DFT results

compound  case  functional  remark  result
OH-functionalized amorphous SiO₂ at 4.1 OH/nm²  etch step (*O)SiCl3 + HCl(g) + H2O(g) → *OH + H2O(g) + SiCl4(g) (HCl breaking the last Si-O back bond, with H2O as the proton's relay; once the site has reacted with 2 HCl), central Si with r(Si–O) = 1.61 Å and r(Si–Cl) = 2.01, 2.03, 2.04 Å before reaction, scissile bond 1.61 Å, A_cell = 1.45 nm²  r²SCAN+rVV10  one patch of a glass that a learned potential made; one site of one small amorphous model; the surface is metastable, as it has a lower form  length of the new O-H bond in the product 0.98 Å
a-InGaZnO₄ obtained at a quenching rate of 3 K ps⁻¹  O atom (bonded to 1 In, 1 Ga and 2 Zn; 3.62 Å from the defect) at interstitial H (charge +1; as a hydroxyl; nearest metals Zn at 2.4 Å, Zn at 2.5 Å, In at 2.6 Å, In at 2.8 Å and Ga at 3.3 Å)  r²SCAN  not checked against measurements; a learned potential made the glass; without the cell's charged background, about 0.2 eV higher per unit of positive charge; with the core hole its sign may differ  initial-state O 1s binding-energy shift (relative to its element's mean in the defect-free film) 0.41 eV; initial-state O 1s binding-energy shift (relative to the same atom without the defect) 0.04 eV